Simulation summary

Crystal, Case, Functional, Remark, Result
gaseous WF2Cl3, name: trichlorodifluorotungsten, ωB97M-V//ωB97X-D3(BJ), -, W 5d share of the orbital emptied by vertical ionization 58 %; Cl 3p share of the orbital emptied by vertical ionization 37 %; root-mean-square radius of the orbital emptied by vertical ionization 1.8 Å
gaseous CH3OCH2CH2, -, ωB97M-V//ωB97X-D3(BJ), not checked against measurements, adiabatic electron affinity (the anion is in loosely held pieces) 1.06 eV
F-terminated Si(100)-(2×1) (one F per dimer atom), "C atom (bonded to H and 2 C; one of 3 alike) of intact adsorbed pyridine, coverage 0.85 per nm²", PBEsol ΔSCF on r²SCAN+rVV10 geometries, "not checked against measurements; at best metastable, as a reacted form is lower; less sure, as electrons probably drifted into a level that the hole pulls down", "core-level C 1s binding-energy shift (relative to C bonded to H and 2 C in gaseous pyridine, 1.39 and 1.39 Å from its heavy neighbours) 0.86 eV"
amorphous In-Zn oxide (In:Zn = 1:2), "O atom (of a hydroxyl; neighbours Zn at 1.95 Å (which has 4 O), Zn at 1.99 Å (4 O), Zn at 2.04 Å (4 O); H at 1.030 Å; 1.03 Å from the defect) at interstitial H (charge +1; as a hydroxyl; nearest metals Zn at 2.4 Å, Zn at 2.6 Å, Zn at 2.6 Å, Zn at 2.6 Å and Zn at 2.7 Å)", HSE06 on r²SCAN geometries, such values missed their lab check; a learned potential made the glass; the structure isn't a minimum in HSE06, quadrupole coupling C_Q of ¹⁷O -3.03 MHz; field-gradient asymmetry η 0.33
gaseous SiF2(SMe)⁺, "singlet, cation of: difluoro(methanethiolato)silicon", ωB97X-D3(BJ), -, zero-point energy 1.269 eV; lowest harmonic wavenumber 73 cm-1; highest harmonic wavenumber 3230 cm-1
AuCu3-type LaPd3, r2SCAN structure, HSE06, -, ballistic conductance per area (across the (001) plane) 0.353 ×10¹⁵ S/m²; ballistic conductance per area (across the (110) plane) 0.394 ×10¹⁵ S/m²; ballistic conductance per area (across the (111) plane) 0.420 ×10¹⁵ S/m²
w-AlN, "complex formed by a germanium substitutional on aluminum and an oxygen substitutional on nitrogen (GeAl–ON), charge 0, atom: O with 3 Al at 1.79 to 1.81 Å, part of the defect", HSE06 ΔSCF on r²SCAN geometries, such values missed their lab check, core-level O 1s binding-energy shift (relative to O on N's site at charge +1) -2.56 eV
single gas-phase pair of neutral Pd and Hg atoms, "lowest electronic state found, head-on collision, by centre-of-mass energy", scalar-relativistic CCSD(T), not checked against measurements, distance of closest approach (at 1 eV) 2.119 Å; distance of closest approach (at 3 eV) 1.985 Å; distance of closest approach (at 10 eV) 1.773 Å; distance of closest approach (at 30 eV) 1.540 Å; distance of closest approach (at 100 eV) 1.258 Å; distance of closest approach (at 300 eV) 0.999 Å